Simulation summary

| formula | space group | system | theory | remark | result |
|---|---|---|---|---|---|
| trigonal Hg1 Mg5 O6 | P-3m1 | - | mTASK | - | calculated band gap 2.25 eV |
| tetragonal Cd2 Cl2 F4 In1 Tl1 | I4mm | - | r²SCAN | - | frequency of the lowest Γ-point optical mode (negative values denote imaginary frequencies) 43.40 cm^-1; direction-averaged optical dielectric constant 3.454; isotropically averaged refractive index n(λ → ∞) 1.858 |
| orthorhombic ordered Sn0.5Si0.5O2 | Cmmm | (001) in-plane biaxial strain of -1.5% | HSE | - | calculated lowest direct band-gap energy E_dir 4.388 eV |
| NbAu2 | P6/mmm | at 4 GPa | optB86b-vdW | - | D(E) averaged from about 0.2 eV below to about 0.2 eV above E_F 0.315 states/eV per atom; average Fermi velocity 6.178 10⁵ m/s |
| rhombohedral ordered HgSe0.5Te0.5 | R3m | (11-20) in-plane biaxial strain of +4.5% | r²SCAN | - | ε_⊥ (normal to the (11-20) plane) -3.893 % |
| BaSr4N2Te2 | C2/m | - | GGA-PBEsol | - | ΔH_f -1.04 eV per atom |
| rhombohedral Cl2 Cu1 K1 | R-3m | (0001) in-plane biaxial strain of +1% | GGA-PBEsol | - | cell volume per atom 35.6 Å3/atom |
| MgNi3S4 | P-43m | on the lattice of MnNi3S4 | HSE | - | frequency of the lowest Γ-point optical mode (negative values denote imaginary frequencies) 80.07 cm^-1 |
| cubic Ni3 Pd1 | Pm-3m | with the lattice vectors of Ni3Fe | MACE-MPA-0 (machine-learned potential) | without LO-TO splitting | highest-frequency Γ mode without LO–TO splitting 299 cm^-1 |
| Li2MnSnSe4 | I-4 | +3% biaxial strain in the (001) plane | GGA-PBEsol | - | cell volume per atom 25.2 Å3/atom |
| Cs2Cd2SSe2 | C2/m | -1% biaxial strain in the (100) plane | RS-DDH | - | calculated band gap 2.89 eV |
| Mn2GeTe4 | I-42m | - | r²SCAN | doubtful: it relaxed to a cell whose proportions differ from the given one's by over 8% | calculated lowest direct band-gap energy E_dir 1.346 eV |
| monoclinic As2 O8 Sr1 Zr1 | C2/m | - | HSE | - | calculated band gap 5.43 eV |
| cubic Al1 O1 Sr3 | Pm-3m | - | HSE | - | ΔH_f -1.19 eV per atom |
| full-Heusler NbFe2Al | - | - | GGA-PBEsol | - | cell volume per atom 12.5 Å3/atom |
| NaCuS | F-43m | - | rSCAN | - | ΔH_f -0.56 eV per atom |